Calculated properties

At the PET-OMat-S+D3(BJ) (machine-learned potential) level, ZnMg5TeS2Se3 [P1] shows a G_VRH of 16.43 GPa, a Young's modulus E in the Hill approximation of 44.54 GPa, a largest normal-mode wavenumber at the simulation cell's Brillouin-zone center of 339.6 cm^-1, an excess enthalpy over a mechanical mixture of R3 Mg5ZnS3Se3 and R3 Mg5ZnTe3Se3 of -1.285 meV atom⁻¹, an isotropic Poisson ratio (VRH) of 0.355 and a longitudinal sound speed in the polycrystalline material of 4.637 km s⁻¹. At the DFT (PBEsol) level, HgSc2Se2Te2 [C2] shows a G_VRH of 7.17 GPa, a Young's modulus E in the Hill approximation of 19.33 GPa, an isotropic Poisson ratio (VRH) of 0.348, a longitudinal sound speed in the polycrystalline material of 2.416 km s⁻¹ and a polycrystalline transverse sound velocity of 1.165 km s⁻¹. According to MACE-MPA-0 (machine-learned potential), Sn2Pb3SeTe4 [R-3m] has a G_VRH of 20.23 GPa, a Young's modulus E in the Hill approximation of 51.61 GPa, an elastic stiffness c11 of 64.15 GPa, an elastic stiffness c12 of 20.95 GPa, an elastic stiffness c13 of 30.11 GPa and an elastic stiffness c33 of 54.78 GPa. According to DFT (PBEsol), WMoAgLaO8 [I-4] has a G_VRH of 22.72 GPa, a Young's modulus E in the Hill approximation of 62.30 GPa, an elastic stiffness c11 of 123.3 GPa, an elastic stiffness c12 of 72.05 GPa, an elastic stiffness c13 of 56.67 GPa and an elastic stiffness c33 of 111.0 GPa.